- Ag$_4$K$_2$S$_3$ [C2/m], Tb dopant on an Ag site, Wyckoff 4i, at 0.48 0 0.87 in direct coordinates: r2SCAN with HSE06 band edges (remark: further charges may be stable; 4f levels left out) trap level E$_t$ − E$_v$ (2+/+) 0.79 eV, trap depth E$_c$ − E$_t$ (2+/+) 0.09 eV, trap level E$_t$ − E$_v$ (+/0) 0.86 eV, trap depth E$_c$ − E$_t$ (+/0) 0.02 eV
- ZnInGeAs3 [Cm], In on Zn's site: HSE (remark: further charges may be stable) trap level E$_t$ − E$_v$ (+/0) 0.30 eV, trap depth E$_c$ − E$_t$ (+/0) 0.00 eV
- sodium lutetium sulfide [R-3m], Mg dopant on a Lu site: HSE trap level E$_t$ − E$_v$ (+/-) 0.42 eV, trap depth E$_c$ − E$_t$ (+/-) 2.85 eV
- GaAuS$_2$ [Cc], H interstitial: r2SCAN with HSE06 band edges (remark: further charges may be stable) trap level E$_t$ − E$_v$ (+/-) 1.36 eV, trap depth E$_c$ − E$_t$ (+/-) 0.79 eV
- titanium disulfide [R-3m], F dopant on a S site: DD-RSH-CAM trap level E$_t$ − E$_v$ (+/0) 0.74 eV, trap depth E$_c$ − E$_t$ (+/0) 0.00 eV
- zinc-blende SiGe [F-43m], P on Ge's site next to Sb on Si's site, an ordered alloy: r²SCAN (remark: P_Ge–Sb_Si(+2) can rearrange into a lower defect) trap level E$_t$ − E$_v$ (2+/+) 0.31 eV
- YNa$_2$KSi$_6$O$_{15}$ [Imma], Na vacancy defect: HSE (remark: further charges may be stable) trap level E$_t$ − E$_v$ (0/-) 0.76 eV, trap depth E$_c$ − E$_t$ (0/-) 5.95 eV
- NdOCl [P4/nmm], C on O's site: r2SCAN with HSE06 band edges (remark: further charges may be stable; 4f levels left out) trap level E$_t$ − E$_v$ (4+/3+) 2.11 eV, trap depth E$_c$ − E$_t$ (4+/3+) 3.96 eV, trap level E$_t$ − E$_v$ (3+/2+) 2.32 eV, trap depth E$_c$ − E$_t$ (3+/2+) 3.75 eV, trap level E$_t$ − E$_v$ (2+/+) 2.90 eV, trap depth E$_c$ − E$_t$ (2+/+) 3.16 eV